DFT results

Formula; Symmetry; System; Theory; Result
Ta (tantalum metal); No. 136; B_i, most stable site, B next to 7 Ta; r2SCAN meta-GGA; "energy quantum of the softest of the three localised boron vibrations with the host held fixed 52 meV; B LVM energy (middle of 3 modes, fixed host) 57 meV; highest of the three localised-mode energies of boron (frozen host) 103 meV"
Mo3Si; Pm-3n; B migration by the interstitial mechanism, at the highest saddle for diffusion in three dimensions, B next to 1 Si and 4 Mo; r2SCAN meta-GGA; "lower local-mode energy ħω_⊥ of boron transverse to the path (frozen host) 59 meV; energy ħω of the higher of the two B modes transverse to the diffusion path (frozen lattice) 99 meV"
NbAl3 (niobium trialuminide); No. 139; boron trapped by the aluminum vacancy, the lowest of the inequivalent Al sites, B next to 4 Nb and 8 Al; r2SCAN meta-GGA; "energy quantum of the softest of the three localised boron vibrations with the host held fixed 19 meV; B LVM energy (middle of 3 modes, fixed host) 34 meV; highest of the three localised-mode energies of boron (frozen host) 34 meV"